Compound; Symmetry; System; Functional; Remark; Result
halite-type AlN with yttrium replacing 4.17% of the host cations; -; zero stress, one Al46Y2N48 special quasirandom structure (SQS); r2SCAN meta-GGA; the same calculation in r2SCAN+rVV10 missed its lab check; relative energy with respect to the wurtzite phase 372.6 meV per formula unit
reaction SiH2Cl2* → SiHCl2* + H* on Si-terminated ZrSi2(021) (axes c < a < b); -; -; r²SCAN+rVV10//rev-vdW-DF2; the same calculation in rev-vdW-DF2 missed its lab check; "energy barrier for the surface reaction from the adsorbed initial state 0.11 eV; saddle-point energy with respect to the gaseous reactant -0.35 eV"
(10-14)-oriented NiCl2 surface; -; reaction Ni* + 2 Cl* + TMEDA(g) → Ni vacancy + NiCl2(TMEDA)(g) (TMEDA = tetramethylethylenediamine) at a top Ni atom (originally bonded to 5 Cl), 1.44 nm² slab cell; HSE06-D3(BJ)//r²SCAN+rVV10; not checked against measurements; ΔE_rxn per atom removed (overall reaction) 0.93 eV
clean tungsten (110) surface; -; reaction HfCp(OMe)3 → Hf(C5H5)(OMe)2* + OMe* (HfCp(OMe)3 = (cyclopentadienyl)trimethoxohafnium), in-plane cell area 1.13 nm²; r²SCAN+rVV10; this method missed its lab check on barriers; "activation barrier from the adsorbed state 0.55 eV; transition-state energy referenced to the reactants at infinite separation -3.31 eV"
reaction CoBr(CO)2(g) + e⁻ → Co(CO)2(g) + Br⁻(g); -; -; r²SCAN-D4//ωB97X-D3(BJ); "not checked against measurements; the double hybrid and the other functionals disagree"; 0 K thermochemical limit for the reaction 0.05 eV
orthorhombic IrSi (iridium monosilicide); #62; native Ir interstitial; r²SCAN + transition-state theory with r²SCAN vibrations; "this method missed its lab check on diffusion in compounds; the perfect crystal would probably distort at 0 K; a lower path may exist; the crystal distorts easily, so it may depend on the cell"; log₁₀ of the defect's own diffusivity parallel to c (cm²/s, not multiplied by defect concentration) at 300 °C -19.9
In-Ga-Zn oxide (amorphous, 2:1:2 metal atomic ratio); -; "O atom (bonded to 2 In and 2 Zn; 3.47 Å from the defect) at an O vacancy (charge 0; the missing O was bonded to 2 In and 2 Zn; nearest metals Zn at 1.8 Å, In at 1.9 Å, Zn at 2.2 Å, In at 2.5 Å and In at 2.9 Å)"; HSE06 on r²SCAN geometries; "such values missed their lab check; a learned potential made the glass; it may ionize in a larger cell; the sign means little, as η is near 1"; oxygen-17 quadrupolar coupling C_Q 3.02 MHz
gas-phase EI fragmentation pathway TiCl2(NH3) + e⁻ → TiCl(NH3) + Cl⁺ + 2e⁻; -; -; ωB97M-V//ωB97X-D3(BJ); "not checked against measurements; a ground state's spin is unsure"; 0 K thermochemical limit for the reaction 18.24 eV